CoNiSnSi(1 1 0) slab (P4mm), 6.8 Å film by PBE => work function 4.4 eV
MgPd, (110)-oriented film, about 9 Å thick, with Ca for the outermost Mg by PBE => work function 2.9 eV
PdTe2(0 0 1) slab (Pa-3), 10.0 Å film by LDA => work function 4.8 eV
CrSi(0 0 1) slab (P213), 4.5 Å film by PBE (remark: doubtful) => work function 4.6 eV [expt.: CrSi (P213): work function 3.47 eV (298 K)]
SnO, In substituting for Sn in a sheet, 5.56% In by PBEsol => work function 4.7 eV
Na3Pb2(1 1 0) slab (C2/m), 10.1 Å film by PBE => work function 2.4 eV
In(0 0 1) slab (Im-3m), 11.2 Å film by PBEsol => work function 3.9 eV [expt.: In (tetragonal, In type, I4/mmm): work function 4.08 eV]
Ta6CN5 (Amm2), (010) surface, 13.7 Å film by r2SCAN => work function 4.6 eV
Co, (111)-oriented film, about 10 Å thick, with Pt for the outermost Co by PBEsol => work function 5.3 eV
HfSi (P63/mmc), (10-10) surface, 9.7 Å film by PBE => work function 4.5 eV
PtCo2Si6(0 0 1) slab (Immm), 17.1 Å film by PBEsol => work function 5.0 eV
NbO2(0 0 1) slab (C2/m), 18.9 Å film by PBEsol => work function 2.7 eV
CoNi2Si6 (P-3m1), (11-20) surface, 7.6 Å film by PBE => work function 4.7 eV
B20 CoSi(0 0 1) slab, 6.7 Å film by LDA => work function 4.8 eV [expt.: CoSi (P213): work function 4.87 eV (polycrystal)]
L1₀-ordered AuAg(1 1 0) slab, 4.1 Å film by PBEsol => work function 4.8 eV
FeCu4Al5(1 0 1) slab (P4/mmm), 8.6 Å film by LDA (remark: doubtful) => work function 4.6 eV
IrWO5(0 1 0) slab (Amm2), 3.9 Å film by PBEsol => work function 5.7 eV
InGaSbBi(11-20) slab (R3m), 6.8 Å film by PBEsol => work function 4.4 eV
ordered Ta2Se0.5S0.5(1 1 0) slab (P4mm), 4.7 Å film by PBEsol => work function 4.1 eV
Ta2NbSi6, (001)-oriented film, about 13 Å thick ({0001} on the underlying hexagonal axes) by PBEsol => work function 4.2 eV
PtRu2GaAl2(1 0 0) slab (Cmmm), 8.5 Å film by r²SCAN+rVV10+SOC => work function 4.9 eV
ordered W0.5Mo0.5N(1 0 0) slab (Imm2), 5.7 Å film by PBEsol => work function 4.5 eV
Al2CoCu (P4/mmm), (110) surface, 8.0 Å film by PBEsol => work function 4.8 eV
ZrTiN2 (R-3m), (10-10) surface, 4.5 Å film by RPBE => work function 3.3 eV
MoGeSi (I4mm), (110) surface, 11.6 Å film by r2SCAN => work function 4.1 eV
NiZnSn2(10-10) slab (P-3m1), 14.4 Å film by LDA => work function 4.5 eV
CoNiCu(1 1 0) slab (I4mm), 8.7 Å film by r2SCAN => work function 4.6 eV
CSi3(11-20) slab (R3m), 6.8 Å film by PBE => work function 4.8 eV
ordered W0.5Mo0.5(0 1 0) slab (Cmmm), 6.7 Å film by PBEsol => work function 4.6 eV
ordered NiGe0.5Si0.5(0 1 0) slab (Pmc21), 5.6 Å film by PBEsol => work function 4.5 eV
B1 AlAs(0 0 1) slab, 10.5 Å film by PBE+D3(BJ) => work function 4.8 eV
TaMoN2 (P-3m1), (10-10) surface, 9.9 Å film by optB86b-vdW => work function 4.5 eV